compound; space group; case; functional; remark; result
4H-CSi; -; Si_C-N_i, 4H polytype, charge +1, C1 symmetry, local vibrational mode: the 4th highest of 5, mostly of atoms other than the defect's N and Si, in a phonon gap; DFT (r2SCAN); -; "mode KE fraction on one C (2.10 Å from defect Si) 0.60; mode KE fraction on one Si (1.69 Å from defect N) 0.05; mode kinetic energy fraction on the defect Si 0.04"
InP; -; Be_In-P_In, charge -1, Cs symmetry, local vibrational mode: the 2nd highest of 13 found about its light atoms; DFT (r2SCAN); "further local modes may be missing; the cell may be too small"; "mode kinetic energy fraction on the defect Be 0.81; squared amplitude of the normalised mass-weighted eigenvector on a P atom 2.24 Å from the defect Be, larger of 2 such values 0.08; squared amplitude of the normalised mass-weighted eigenvector on a P atom 2.26 Å from the defect Be, larger of 2 such values 0.04; lower of the kinetic energy distribution (KED) fractions for the 2 phosphorus atoms 2.26 Å from the defect's beryllium 0.03; lower of the kinetic energy distribution (KED) fractions for the 2 phosphorus atoms 2.24 Å from the defect's beryllium 0.03; vibration angle of the defect's Be atom from a ⟨100⟩ direction 13 degrees"
GaN; -; Mn_Ga-Si_Ga, charge 0, Cs symmetry, local vibrational mode: the 3rd highest of 8, mainly a stretch of N-Si; DFT (r2SCAN); may lie within the host's longitudinal optical band; "fraction of the mode's kinetic energy on an N atom 1.78 Å from the defect's Si (larger fraction of 2 such atoms) 0.46; mode kinetic energy fraction on N at 1.78 Å from the defect Si atom (lower value of 2 such neighbors) 0.21; mode kinetic energy fraction on the defect Si 0.13"
AsGa; -; N_As-S_As, charge +1, Cs symmetry, local vibrational mode: the 2nd highest of 3; DFT (r2SCAN); the cell may be too small; "mode kinetic energy fraction on the defect N 0.94; vibration angle of the defect's N atom from a ⟨110⟩ direction 0 degrees"
polar orthorhombic HfO2; Pca21; N_O-Si_Hf, charge +1, at a 3-fold site of O, C1 symmetry, local vibrational mode: the highest of 3, shared by the defect's N and Si; DFT (r2SCAN); -; "mode kinetic energy fraction on the defect N 0.41; mode kinetic energy fraction on the defect Si 0.38; fractional contribution to the kinetic energy of the mode from one oxygen atom located 1.67 Å from the defect silicon 0.10; fractional contribution to the kinetic energy of the mode from one oxygen atom located 1.71 Å from the defect silicon 0.04; fractional contribution to the kinetic energy of the mode from one oxygen atom located 1.66 Å from the defect silicon 0.02"
rhombohedral AlLaO3; -; N_O-Sr_La, charge +2, C1 symmetry, local vibrational mode: the 2nd highest of 3 found about its light atoms, mainly a stretch of O-N; DFT (r2SCAN); -; "fractional contribution to the mode kinetic energy from an O atom in the neighbourhood of the defect 0.51; fractional contribution to the kinetic energy of the mode from one aluminum atom located 1.83 Å from the defect nitrogen 0.18; mode kinetic energy fraction on the defect N 0.10; fractional contribution to the kinetic energy of the mode from one oxygen atom located 1.46 Å from the defect nitrogen 0.09; fractional contribution to the kinetic energy of the mode from one oxygen atom located 1.51 Å from the defect nitrogen 0.03"
zinc-blende GaP; F-43m; interstitial H, charge +1, C3v symmetry, local vibrational mode: the highest of 4, mainly a stretch of P-H; DFT (r2SCAN); -; "mode kinetic energy fraction on the defect H 0.98; mode KE fraction on one P (1.42 Å from defect H) 0.02; vibration angle of the defect's H atom from a ⟨111⟩ direction 0 degrees"
molybdenite (MoS2); P63/mmc; O_S-Va_Mo, 2H polytype, at the measured lattice, charge -2, C1 symmetry, local vibrational mode: the only one found about its light atoms; DFT (r2SCAN); the structure may be metastable in r2SCAN; "mode kinetic energy fraction on the defect O 0.86; mode KE fraction on one Mo (1.91 Å from defect O) 0.08; mode KE fraction on one Mo (2.01 Å from defect O) 0.03; inclination to the c axis of the motion of the oxygen atom in the defect 40 degrees"
OZn; -; N_O-Zn_i, charge +1, C1 symmetry, local vibrational mode: the highest of 3 found about its light atoms, mainly a stretch of Zn-N; DFT (r2SCAN); -; "mode kinetic energy fraction on the defect N 0.82; mode KE fraction on one Zn (1.93 Å from defect N) 0.07; inclination to the c axis of the motion of the nitrogen atom in the defect 70 degrees"